crystal  symmetry  functional  density of states within about 0.2 eV of the Fermi energy [states/eV per atom]
monoclinic Pt6Rh2Ru  C2/m  HSE03  1.145